InAlP2 (P-4m2) with C on 12.5% of the In sites (1.4×10²¹ cm⁻³), ordered alloy, periodic array of neutral dopants, at the undoped r2SCAN lattice, site symmetry m, no spin-orbit coupling / TASK on r2SCAN geometries (remark: not checked against measurements; another form is close in energy, and other methods may prefer it; the valence band edge is ill-defined) / shift on doping of the fourth-lowest level into which the valence band edge splits (majority spin) 0.521 eV / spectral weight of the fourth-lowest level into which the valence band edge splits (majority spin) 22 %
Zn2SnO4 (P4122) with 6.25% Cl substitution for O (3.1×10²¹ cm⁻³), periodic array of neutral dopants, site beside 3 Zn and 1 Sn, at the undoped r2SCAN lattice, no spin-orbit coupling / TASK on r2SCAN geometries (remark: not checked against measurements) / shift on doping of the fourth-lowest level into which the valence band edge splits -0.109 eV / spectral weight of the fourth-lowest level into which the valence band edge splits 27 % / shift on doping of the fifth-lowest level into which the valence band edge splits 0.038 eV / spectral weight of the fifth-lowest level into which the valence band edge splits 31 %